crystal	system	functional	remark	Gibbs energy of reaction at 25 °C [kJ/mol]
reaction of CH₃C(O)OOH with Si(OH)₃(SiH(SiH₃)₂) in water to give CH₃COOH and Si(OH)₃(OSiH(SiH₃)₂)	undissociated molecules at 1 mol/L in pure water, no explicit solvent	ωB97M-V/C-PCM//B3LYP-D4	checked against only a few measurements	-522.8